Computed values

With r2SCAN+rVV10, we obtain for Zr3Si5C6Ge2 [P3m1] an E_form of -0.04 eV atom⁻¹.
With GGA-PBEsol, we obtain for CoRh2Nb [Ama2] a DOS within ~0.2 eV of E_F of 0.764 states/eV per atom, a G_H of 137.3 GPa, an isotropic Young's modulus in the Voigt–Reuss–Hill (VRH) scheme of 352.8 GPa, a Poisson's ratio (Hill) of 0.285, an aggregate compressional wave velocity V_P of 6.426 km s⁻¹ and a S-wave velocity of the polycrystalline material of 3.523 km s⁻¹.
With r²SCAN, we obtain for ZrGe [Pnma] a unit cell dimension a of 7.099 Å, a b-axis lattice constant of 3.914 Å, a unit-cell edge length c of 5.410 Å, a crystal density of 7.240 g cm⁻³, an average nearest-neighbor distance ⟨d_NN⟩ of 2.697 Å and a shortest bond length from Ge to its first coordination sphere of 2.649 Å.
Calculations on LiHTe [Pmc21] with WC yield a direction-averaged hole mass m_h (harmonic mean) of 0.573 m_e.